Computed values

crystal	symmetry	system	theory	remark	result
Ta2Nb3CN4	#8	neutral niobium vacancy (next to 2 C and 4 N), 30-atom supercell	PBEsol	-	density of states within about 0.4 eV of the Fermi energy 0.300 states/eV per atom
HfZrTi2O8	I-4	neutral Hf-on-Ti antisite (site 2 of 2), 24-atom cell, from the pure elements	SevenNet-0 (machine-learned potential)	-	energy of formation -1.10 eV
NaLiNb2O6	#146	neutral native lithium interstitial, 40-atom supercell	PBEsol	-	net spin magnetization integrated over the cell 0.998 μ_B; highest spin moment of any atom 0.351 μ_B
RuTi (110) surface	#221	thickness t = 6.4 Å	SevenNet-0 (machine-learned potential)	-	E_surf 1.77 J/m²
CoPt (11-20) surface	#166	thickness t = 5.3 Å	r2SCAN	doubtful: it includes the strain energy of another functional's geometry	E_surf 2.04 J/m²
NbCo2	Fd-3m	V substituting for Nb, 1 in 8	PBEsol	-	substitution energy 0.38 eV
MoWS4	#187	neutral molybdenum antisite on the sulfur site (next to 3 Mo), biaxially strained by -1% in the (0001) plane, supercell of 24 atoms, pure-element chemical potentials	LDA	doubtful: it includes the strain energy of another functional's geometry	energy of formation 5.71 eV
ThSb	Fm-3m	(001) surface, 12.6 Å film	PBEsol	-	density of states within about 0.2 eV of the Fermi energy 0.795 states/eV per atom